1. LiBaSb in Pnma: r²SCAN bulk modulus 31 GPa
2. Cd4Se3S in Pmm2, orthorhombic: r²SCAN+rVV10 bulk modulus 56 GPa
3. CdAsP in I212121, orthorhombic: r²SCAN+rVV10 bulk modulus 51 GPa
4. K3BiSe3 in P213, cubic: r²SCAN+rVV10 bulk modulus 17 GPa
5. Gd3ScTa12O36 in Cm, monoclinic: r²SCAN bulk modulus 139 GPa
6. Sc3Cu4Si4 in Immm, orthorhombic: r²SCAN+rVV10 bulk modulus 131 GPa
7. La2Si3O9 in P63/m, hexagonal: r²SCAN+rVV10 bulk modulus 64 GPa
8. Al6Ge5 in R-3c, rhombohedral: r²SCAN bulk modulus 74 GPa
9. LaMg4In2 in Pnnm, orthorhombic: r²SCAN bulk modulus 48 GPa
10. Mn13Fe2 in P-421m: r²SCAN bulk modulus 78 GPa
11. AgPd2Se3 in P-3m1, trigonal: r²SCAN bulk modulus 62 GPa
12. α-Ga4GeO8: r²SCAN bulk modulus 176 GPa